| Crystal | System | Theory | Remark | Isotropic ¹¹⁵In hyperfine coupling [MHz] | Principal ¹¹⁵In hyperfine value (smallest in size) [MHz] | Principal ¹¹⁵In hyperfine value (middle in size) [MHz] | Principal ¹¹⁵In hyperfine value (largest in size) [MHz] |
|---|---|---|---|---|---|---|---|
| a-InGaZnO4 (cooling rate 270 K/ps) | In atom (neighbours O at 2.03, 2.11, 2.14, 2.20 and 2.22 Å; nearest metal In at 3.19 Å; 4.32 Å from the defect) at an O vacancy holding one H (charge 0; as H on metal; the missing O was bonded to 1 In, 1 Ga and 1 Zn; nearest metals Zn at 1.7 Å, In at 2.1 Å, Ga at 2.5 Å, Zn at 3.2 Å and Zn at 3.5 Å) | HSE06 on r²SCAN geometries | not checked against measurements; a learned potential made the glass; this method's Ga and In couplings were 30 to 70% too small in two measured radicals; the isotropic part lacks core polarization; this form is never the stable one in HSE06 | 51.4 | 49.8 | 50.1 | 54.4 |